Computed values

Formula, Space group, Case, observed, Functional, Remark, Result
Al5Cu, "Pmmm, orthorhombic", same cell size and shape as AgAl5, -, HSE, -, density of states within about 0.2 eV of the Fermi level 0.296 states/eV per atom
SrTiF6, R-3m, -1.5% biaxial strain in the (0001) plane, -, r²SCAN, -, static dielectric constant 13.9
HfRh2Pd, P4/mmm, -, -, r²SCAN, -, "density of states within about 0.2 eV of the Fermi level 0.875 states/eV per atom; mean Fermi velocity 3.909 10⁵ m/s; Drude plasma energy (mean over directions) 5.434 eV; Drude plasma energy (in the basal plane) 5.543 eV; Drude plasma energy (along c) 5.210 eV; resistivity times mean free path, ρλ (mean over directions) 8.349 10⁻¹⁶ Ω m²"
BiPbCaBa, "Pmmm, orthorhombic", -, -, PBEsol+D3(BJ), doubtful: it includes the strain energy of another functional's geometry, formation energy -0.67 eV per atom
CdSbO2F, "P21/m, monoclinic", ε_biax = +1% in the (100) plane, -, r²SCAN+D3(BJ), without LO-TO splitting, highest zone-center phonon frequency 670 cm⁻¹
Mg2CaN2, "P-3m1, trigonal", uniaxially strained by -1.5% along [0001], -, BLYP, -, volume 13.5 Å³ per atom
SnAu7, "Fm-3m, cubic", -, -, HSE, without LO-TO splitting, highest zone-center phonon frequency 138 cm⁻¹
TlY2RbS4, "P-6m2, hexagonal", -, -, GGA-PBEsol, -, formation energy -1.71 eV per atom
AlInZnS4, "I-4, tetragonal", ε_biax = +3% in the (100) plane, -, rev-vdW-DF2, -, volume 23.0 Å³ per atom
Cs2O, Fm-3m, -, Cs2O (R-3m): band gap 2.0 eV, PBE0, -, computed band gap 3.46 eV
ZrSnCl6, "R-3, rhombohedral", -, -, HSE, -, computed smallest direct gap 3.363 eV
SnGaNaO4, "I-4, tetragonal", -, -, HSE, -, computed band gap 4.05 eV